* 3C-silicon carbide (F-43m), interstitial Si, net spin 1 μB at charge +1 and 0 μB at charge 0: DD-r²SCAN + one-dimensional multiphonon theory with HSE06 coupling (remark: one charge is never the lowest (negative U); from an extrapolated curve; other routes probably dominate; such values missed their lab check badly, and real capture can be far faster) hole-capture cross section of the 0 charge state at 300 K, direct multiphonon process 1.7e-23 cm²